- a-InGaZnO4, O atom (bonded to 2 Ga and 1 Zn; 3.67 Å from the defect) at interstitial H (charge -1; as H on metal; nearest metals Zn at 1.7 Å, Ga at 1.8 Å, Zn at 2.7 Å, Ga at 2.9 Å and Zn at 3.0 Å): DFT-r2SCAN (remark: not checked against measurements; a learned potential made the glass; usually not the lowest form at this charge; without the cell's charged background, about 0.2 eV higher per unit of positive charge; with the core hole its sign may differ) initial-state ΔBE(O 1s) vs. the O mean in the defect-free film -0.32 eV, initial-state O 1s core-level binding energy shift relative to the same atom in the defect-free structure -0.31 eV